First-principles data

compound  case  functional  remark  log10 of the net rate per site in s⁻¹, ignoring competing reactions (150 °C)  log10 of the net rate per site in s⁻¹, ignoring competing reactions (250 °C)  log10 of the net rate per site in s⁻¹, ignoring competing reactions (350 °C)
clean TiN(100)  reaction Mo(CO)6 → Mo(CO)5* + CO* at a full inhibitor layer of aniline (bound by aniline → C6H6N* + ½ H2; 4.5 per nm²), lateral cell area 1.78 nm², under 10 Pa of gas  transition-state theory on optB88-vdW//r2SCAN+rVV10  not checked against measurements; from a constrained structure, not a true saddle; the final products' energy is unknown; the inhibitors move aside, over an unknown barrier; with estimated vibrations  -47.7  -39.0  -33.0
amorphous SiO2 with 4.1 OH/nm²  reaction O-[C3H9Si]* + LaCp3 → O-La(C5H5)2* + [C3H9Si]C5H5 (LaCp3 = tris(cyclopentadienyl)lanthanum) at a full inhibitor layer of (dimethylamino)trimethylsilane (bound by SiMe3(NMe2) + H* → SiC3H9* + C2H7N; 2.8 per nm²), less one molecule per cell,, lateral cell area 1.45 nm², under 10 Pa of gas  transition-state theory on ωB97M-V//r2SCAN+rVV10  not checked against measurements; one patch of a glass that a learned potential made; the slab has a lower form; with estimated vibrations  -26.0  -21.3  -18.2
amorphous HfO2 with 6.7 OH/nm²  reaction [C2H5O]* + Hf(MeCp)2Me(OMe) → Me* + [C2H5O]Hf(MeCp)2(OMe) (Hf(MeCp)2Me(OMe) = methoxo(methyl)bis(methylcyclopentadienyl)hafnium) at a full inhibitor layer of ethanol (bound by EtOH + OH* → C2H5O* + H2O; 5.9 per nm²), lateral cell area 1.19 nm², under 10 Pa of gas  transition-state theory on optB88-vdW//r2SCAN+rVV10  not checked against measurements; a higher saddle may lie on the way; one patch of a glass that a learned potential made; with estimated vibrations  -34.5  -28.7  -24.7
Ru (0001), bare  reaction [C2H3O2]* + Ru(cymene)(chd) → [C2H3O2]Ru(cymene)* + chd (Ru(cymene)(chd) = (1,3-cyclohexadiene)(p-cymene)ruthenium) at a full inhibitor layer of acetic acid (bound by AcOH → C2H3O2* + ½ H2; 7.6 per nm²), lateral cell area 1.57 nm², under 10 Pa of gas  transition-state theory on optB88-vdW//r2SCAN+rVV10  not checked against measurements; a spectator ligand has slipped on or left its metal; from a constrained structure, not a true saddle; the constraint may raise the top; with estimated vibrations  -29.5  -23.7  -20.0
W (110), bare  reaction HfI4 → HfI3* + I* at a full inhibitor layer of butanethiol (bound by BuSH → C4H9S* + ½ H2; 6.1 per nm²), less one molecule per cell,, lateral cell area 1.48 nm², under 10 Pa of gas  transition-state theory on r2SCAN+rVV10  not checked against measurements; from a constrained structure, not a true saddle; the inhibitors move aside, over an unknown barrier; the product can fall back, so it assumes a further step that takes 1 s; the reference layer relaxed to a lower form; the top may be a constrained point on the way into the layer; with estimated vibrations  -19.8  -16.3  -14.8
Cu (111), bare  reaction Ru(tmm)(CO)3 → Ru(tmm)(CO)2* + CO* (Ru(tmm)(CO)3 = tricarbonyl(trimethylenemethane)ruthenium) at a full inhibitor layer of (dimethylamino)dimethyl(octyl)silane (bound by SiMe2(nOct)(NMe2) → SiC12H28N* + ½ H2; 1.3 per nm²), lateral cell area 1.48 nm², under 10 Pa of gas  transition-state theory on r2SCAN+rVV10  not checked against measurements; from a constrained structure, not a true saddle; the inhibitors move aside, over an unknown barrier; the product can fall back, so it assumes a further step that takes 1 s; the top may be a constrained point on the way into the layer; with estimated vibrations  -7.0  -6.1  -6.7